* Au2Ag5 (I4/mmm), biaxial ε∥ = +2%, (100) plane: r²SCAN+D3(BJ) calculated VBM–CBM gap 0.00 eV